Simulation summary

single Cu adatom on Ru(0001) with W in a quarter of its top layer | transition-state theory on RPBE with r2SCAN+rVV10's prefactor (remark: not checked against measurements; the added element's arrangement is assumed) | single-path hopping rate in the most favorable direction at 25 °C: 1.4e+10 s⁻¹ | single-path hopping rate in the most favorable direction at 100 °C: 3.7e+10 s⁻¹
isolated S adatom on Mo(110) | transition-state theory on RPBE with r2SCAN+rVV10's prefactor (remark: the same calculation in r2SCAN+rVV10 missed its lab check on barriers) | single-path hopping rate in the most favorable direction at 25 °C: 170 s⁻¹ | single-path hopping rate in the most favorable direction at 100 °C: 18000 s⁻¹ | single-path hopping rate in the most favorable direction at 250 °C: 3.7e+06 s⁻¹ | single-path hopping rate in the most favorable direction at 400 °C: 7e+07 s⁻¹
a single Ag adatom on Ir(111) | transition-state theory on r2SCAN+rVV10 (remark: this method missed its lab check on barriers; only a scale, as the barrier is under 3 kT) | single-path hopping rate in the most favorable direction at 250 °C: 1.1e+11 s⁻¹ | single-path hopping rate in the most favorable direction at 400 °C: 2e+11 s⁻¹
a single Cu adatom on Ta(110) | transition-state theory on RPBE with r2SCAN+rVV10's prefactor (remark: the same calculation in r2SCAN+rVV10 missed its lab check on barriers) | single-path hopping rate in the most favorable direction at 25 °C: 1.8e+07 s⁻¹ | single-path hopping rate in the most favorable direction at 100 °C: 1.7e+08 s⁻¹ | single-path hopping rate in the most favorable direction at 250 °C: 2.1e+09 s⁻¹ | single-path hopping rate in the most favorable direction at 400 °C: 8.7e+09 s⁻¹
a single Cu adatom on Cu(100) with Sb in a quarter of its top layer | transition-state theory on r2SCAN+rVV10 (remark: not checked against measurements; the adatom is metastable, as it's lower once it enters or rearranges the surface; the added element's arrangement is assumed) | single-path hopping rate in the most favorable direction at 25 °C: 380000 s⁻¹ | single-path hopping rate in the most favorable direction at 100 °C: 9.7e+06 s⁻¹ | single-path hopping rate in the most favorable direction at 250 °C: 3.9e+08 s⁻¹ | single-path hopping rate in the most favorable direction at 400 °C: 3e+09 s⁻¹
single Ru adatom on one layer of pseudomorphic Mo on W(110) | transition-state theory on PBEsol with r2SCAN+rVV10's prefactor (remark: not checked against measurements; the added element's arrangement is assumed) | single-path hopping rate in the most favorable direction at 25 °C: 0.49 s⁻¹ | single-path hopping rate in the most favorable direction at 100 °C: 170 s⁻¹ | single-path hopping rate in the most favorable direction at 250 °C: 130000 s⁻¹ | single-path hopping rate in the most favorable direction at 400 °C: 5.1e+06 s⁻¹
isolated Ru adatom on Mg(0001) | transition-state theory on r2SCAN+rVV10 (remark: this method missed its lab check on barriers; the adatom is metastable, as it's lower once it enters or rearranges the surface; functionals disagree on its spin; only a scale, as the barrier is under 3 kT) | single-path hopping rate in the most favorable direction at 250 °C: 1.3e+11 s⁻¹ | single-path hopping rate in the most favorable direction at 400 °C: 2.5e+11 s⁻¹
isolated Ir adatom on Co(0001) | transition-state theory on r2SCAN+rVV10 with RPBE's prefactor (remark: this method missed its lab check on barriers; only a scale, as the barrier is under 3 kT) | single-path hopping rate in the most favorable direction at 25 °C: 2.2e+11 s⁻¹ | single-path hopping rate in the most favorable direction at 100 °C: 3.3e+11 s⁻¹ | single-path hopping rate in the most favorable direction at 250 °C: 5.4e+11 s⁻¹ | single-path hopping rate in the most favorable direction at 400 °C: 7.1e+11 s⁻¹
isolated Mo adatom on Rh(110) | transition-state theory on r2SCAN+rVV10 with PBEsol's prefactor (remark: this method missed its lab check on barriers; the adatom is metastable, as it's lower once it enters or rearranges the surface; the slab's magnetism may be an artefact) | single-path hopping rate in the most favorable direction at 25 °C: 1.8e+06 s⁻¹ | single-path hopping rate in the most favorable direction at 100 °C: 3e+07 s⁻¹ | single-path hopping rate in the most favorable direction at 250 °C: 7.2e+08 s⁻¹ | single-path hopping rate in the most favorable direction at 400 °C: 4.2e+09 s⁻¹